{"formula": "hexagonal V2WP3", "sg": "P-62c, No. 190", "xc": "PET-OMAD-S (machine-learned potential)", "remark": "without LO-TO splitting", "top optical phonon [cm-1]": 457}
{"formula": "monoclinic Li2VGaO4", "sg": "P2/m, No. 10", "case": "on the lattice of Li2VAlO4", "xc": "DFT (PBEsol)", "density of states within about 0.2 eV of the Fermi level [states/eV per atom]": 0.330, "spin polarisation near the Fermi level [%]": 99.98, "largest spin moment on one atom [μB]": 1.784}